{"compound": "PbSiC2", "space_group": "P3m1", "system": "-3% biaxial strain in the (0001) plane", "method": "DFT (PBE)", "total energy per atom referenced to zero strain [meV atom⁻¹]": 28.66, "average in-plane normal stress (+ tensile, − compressive) [GPa]": -11.21}
{"compound": "monoclinic CoNiGeSi", "space_group": "P2₁", "system": "+3.6% strain applied along the [010] axis", "method": "PET-OMAD-S (machine-learned potential)", "total energy per atom referenced to zero strain [meV atom⁻¹]": 6.717, "uniaxial tensile stress (negative in compression) [GPa]": 4.892}
{"compound": "trigonal In₄Se₃S", "space_group": "P3m1", "system": "(0001) in-plane biaxial strain of -2.4%", "method": "PBE+D3(BJ)", "total energy per atom referenced to zero strain [meV atom⁻¹]": 8.514, "average in-plane normal stress (+ tensile, − compressive) [GPa]": -2.050}
{"compound": "FeNiB2", "space_group": "Pmn21", "system": "+1% biaxial strain in the (001) plane", "method": "SevenNet-0 (machine-learned potential)", "total energy per atom referenced to zero strain [meV atom⁻¹]": 1.447, "average in-plane normal stress (+ tensile, − compressive) [GPa]": 2.866}
{"compound": "PtO₂", "system": "two-dimensional structure, ε_biax = +1.6% in plane", "method": "MACE-MPA-0+D3(BJ) (machine-learned potential)", "total energy per atom referenced to zero strain [meV atom⁻¹]": 7.561, "mean in-plane 2D stress (positive = tensile) [N/m]": 2.502}
{"compound": "Tl2TaNbO6", "space_group": "P4/mmm", "system": "+1% uniaxial strain along [110]", "method": "DFT (r2SCAN)", "remark": "doubtful: it includes the strain energy of another functional's geometry", "total energy per atom referenced to zero strain [meV atom⁻¹]": -0.509}
{"compound": "monoclinic MgHfSi₂O₇", "space_group": "C2", "system": "(010) in-plane biaxial strain of -1.2%", "method": "DFT (PBE)", "total energy per atom referenced to zero strain [meV atom⁻¹]": 2.474, "average in-plane normal stress (+ tensile, − compressive) [GPa]": -2.826}
{"compound": "rock-salt NaF", "system": "(001) in-plane biaxial strain of +1%", "method": "MACE-MPA-0 (machine-learned potential)", "total energy per atom referenced to zero strain [meV atom⁻¹]": 0.694, "average in-plane normal stress (+ tensile, − compressive) [GPa]": 0.819}
{"compound": "FeOF", "space_group": "Pmn21", "system": "-3.6% biaxial strain in the (001) plane", "method": "DFT (r2SCAN)", "remark": "doubtful", "total energy per atom referenced to zero strain [meV atom⁻¹]": 17.50}
{"compound": "orthorhombic MoReS₂Te₂", "space_group": "Imm2", "system": "(010) plane strained biaxially by +2%, remaining dimensions unchanged", "method": "DFT (r2SCAN)", "total energy per atom referenced to zero strain [meV atom⁻¹]": 8.853, "average in-plane normal stress (+ tensile, − compressive) [GPa]": 3.059}
{"compound": "CdZn2SSe2", "space_group": "Cm", "system": "+0.5% uniaxial strain along [100]", "method": "DFT (PBE)", "total energy per atom referenced to zero strain [meV atom⁻¹]": 0.127, "uniaxial tensile stress (negative in compression) [GPa]": 0.398}
{"compound": "rhombohedral HfTi₆C₇", "space_group": "R3̄m", "system": "(0001) in-plane biaxial strain of -3%", "method": "PET-OMat-S (machine-learned potential)", "total energy per atom referenced to zero strain [meV atom⁻¹]": 30.99, "average in-plane normal stress (+ tensile, − compressive) [GPa]": -16.50}
{"compound": "monoclinic YSc₂N₃", "space_group": "C2/m", "system": "(100) plane strained biaxially by +3%, remaining dimensions unchanged", "method": "PET-OMat-S+D3(BJ) (machine-learned potential)", "total energy per atom referenced to zero strain [meV atom⁻¹]": 30.23, "average in-plane normal stress (+ tensile, − compressive) [GPa]": 12.36}
{"compound": "rhombohedral Tl₈C₄Te₂SeS", "space_group": "R3m", "system": "(112̄0) in-plane biaxial strain of +1%", "method": "hybrid DFT (HSE06)", "remark": "doubtful: it includes the strain energy of another functional's geometry", "total energy per atom referenced to zero strain [meV atom⁻¹]": -12.32}
{"compound": "hexagonal Ag₄In", "space_group": "P6̄m2", "system": "(0001) in-plane biaxial strain of +3.6%", "method": "SevenNet-l3i5 (machine-learned potential)", "total energy per atom referenced to zero strain [meV atom⁻¹]": 11.49, "average in-plane normal stress (+ tensile, − compressive) [GPa]": 2.402}
{"compound": "orthorhombic GaAl₄Sb₅", "space_group": "Imm2", "system": "(100) in-plane biaxial strain of -0.75%", "method": "DFT (PBEsol)", "total energy per atom referenced to zero strain [meV atom⁻¹]": 1.153, "average in-plane normal stress (+ tensile, − compressive) [GPa]": -0.824}
{"compound": "trigonal MgZn₂O₃", "space_group": "P3m1", "system": "(0001) in-plane biaxial strain of +1.2%", "method": "rigid-ion Morse (force field)", "total energy per atom referenced to zero strain [meV atom⁻¹]": 1.583, "average in-plane normal stress (+ tensile, − compressive) [GPa]": 1.733}
{"compound": "Pt2Si3", "space_group": "P63/mmc", "system": "-1% uniaxial strain along [1-100]", "method": "PET-OMat-S (machine-learned potential)", "total energy per atom referenced to zero strain [meV atom⁻¹]": 0.540, "uniaxial tensile stress (negative in compression) [GPa]": -1.028}
{"compound": "LiInO2", "space_group": "I41/amd", "system": "+1.2% biaxial strain in the (001) plane", "method": "AM05", "total energy per atom referenced to zero strain [meV atom⁻¹]": 2.151, "average in-plane normal stress (+ tensile, − compressive) [GPa]": 2.479}
{"compound": "monoclinic Sn₂Sb₂Se₅", "space_group": "Cm", "system": "-3% strain applied along the [100] axis", "method": "DFT-LDA", "total energy per atom referenced to zero strain [meV atom⁻¹]": 4.722, "uniaxial tensile stress (negative in compression) [GPa]": -1.888}
{"compound": "orthorhombic PtAg₂H₂", "space_group": "Immm", "system": "+0.75% strain applied along the [010] axis", "method": "PET-MAD-S 1.6 (machine-learned potential)", "total energy per atom referenced to zero strain [meV atom⁻¹]": 0.100, "uniaxial tensile stress (negative in compression) [GPa]": 0.362}
{"compound": "orthorhombic Al₄P₂AsSb", "space_group": "Pmm2", "system": "-1% strain applied along the [010] axis", "method": "PBE+D3", "total energy per atom referenced to zero strain [meV atom⁻¹]": 0.807, "uniaxial tensile stress (negative in compression) [GPa]": -1.116}
{"compound": "CuPt-ordered InGaSb₂", "space_group": "R3m", "system": "(112̄0) in-plane biaxial strain of +2%", "method": "PET-OMat-S (machine-learned potential)", "total energy per atom referenced to zero strain [meV atom⁻¹]": 6.389, "average in-plane normal stress (+ tensile, − compressive) [GPa]": 1.490}
{"compound": "trigonal Co₂Ag₃Cu₁₁", "space_group": "P3m1", "system": "-0.8% strain applied along the [0001] axis", "method": "EAM (force field)", "total energy per atom referenced to zero strain [meV atom⁻¹]": 0.432, "uniaxial tensile stress (negative in compression) [GPa]": -1.335}